Simulation summary

Formula  Symmetry  System  Functional  Calculated band gap [eV]  experiment
Ga2TaAsO8  Cmmm  -  LC-ωPBE  8.52  -
enargite-type copper thiophosphate  -  -1.5% (010) biaxial strain  HSE06  2.31  -
AgAlP2Se5S  P1  -  r2SCAN+D3(BJ)-ATM+SOC  1.67  -
CdTe (cadmium telluride)  -  +4.5% strain along the [110] axis, no transverse cell relaxation  RS-DDH  1.23  unstrained CdTe (zincblende, F-43m): band gap 1.49 eV (298 K, direct)
intermetallic LiTiRhPb  F-43m  +1% [001] uniaxial strain  HSE06  1.44  -
francium cesium potassium iodide (Fr2CsK3I6)  C2/m  -  HSEsol+SOC  4.18  -
indium gallium arsenide (InGa2As3)  Pmm2  -  HLE16  0.31  -
KMg2BO3Cl2  R32  -  HSE06  6.42  -
intermetallic LaPtPdAu  Pmmm  -  PBEsol+SOC  0.00  -
β-cristobalite silica  I-42d  -  HSE06  7.60  SiO2 (amorphous, fused silica): band gap 9.0 eV (298 K)
Hf3ZrN2  Amm2  -  HSE06  0.00  -
magnesium cadmium vanadium oxide (MgCdVO4)  Cm  -  r2SCAN  1.05  -
Zr3Ga  Pm-3m  -  r2SCAN  0.00  -
ordered Ga0.5Al0.5N  P-4m2  7.5 GPa  WC  2.90  -
WMo3Se4Te4  P3m1  [1-100], [11-20] shear strain component = +1.12%  HSE06+D3(BJ)  0.74  -
ZnTe (zinc telluride)  P-3m1  -  HSE06+D3(BJ)  1.74  ZnTe (phase not stated): band gap 2.37 eV (80 K, direct)